Calculated properties

bare Mo(110), surface Mo atom (bonded to 10 Mo, and to N and Sn of the adsorbate; 0.2 Å above the adsorbate-free surface's top heavy atom; one of 3 alike) beside reacted Sn(NMe2)4 (split into C4H12N2Sn (on Mo) and 2 × C2H6N (on Mo)), coverage 0.89 per nm² by PBEsol ΔSCF on r2SCAN+rVV10 geometries (remark: its lab check passed, but had no case like this; other products may be lower) → molybdenum 3d5/2 electron binding energy below the Fermi level after calibration against a single experimental peak 227.77 eV, Mo 3d5/2 CLS relative to the substrate component -0.12 eV